Computed values

## (101)-oriented alpha-cristobalite SiO2 with 4.9 Q3 Si-OH surface sites per nm², band of the Si-O stretch of O bonded to Hf and Si (mixed with the Hf-O stretch of O bonded to Hf and Si; one mode per cell) at the reacting site after the step O-HfCl3* + tBuOH → O-HfCl2(OtBu)* + HCl (earlier: HfCl4 binds at O-H and loses Cl as HCl), 1.6 nm² cell
r2SCAN+rVV10 results
remark: the product may have lower forms
average length of the stretching bonds: 1.613 angstrom
Cartesian force constant of the bonded pair projected onto the bond axis: 24.8 eV/Å²
portion of the band attributable to the stated motion: 41 %